Computed values

Q: What does HSE give for Fr₂Mn₂Br₅Cl [Amm2, orthorhombic] (remark: not the ground state)?
A: The average volume per atom is 34.9 Å³ per atom.